At the r2SCAN meta-GGA level, LaNiZn(21-30) surface (space group P-62m, No. 189) (spin polarisation off) shows a surface energy of 1.09 J/m².
At the DFT (PBEsol) level, CaPt2Sn3(110) surface (space group Pn-3m, No. 224) shows a surface energy of 0.92 J/m².